Computed values

We ran HSE06 on r2SCAN geometries on an O atom (bonded to 4 In; 3.83 Å from the defect) at interstitial H (charge -1; as a hydroxyl; nearest metals Zn at 2.3 Å, Zn at 2.6 Å, Zn at 2.6 Å, In at 2.7 Å and Ga at 3.0 Å) in amorphous mixed oxide of indium, gallium and zinc in the atomic proportions 5:1:3 (remark: such values missed their lab check; a learned potential made the glass; it may ionize in a larger cell; metals trap two of the electrons, and in HSE06 such forms are almost never as stable as charge +1) and found that its quadrupole coupling C_Q of ¹⁷O is 2.14 MHz.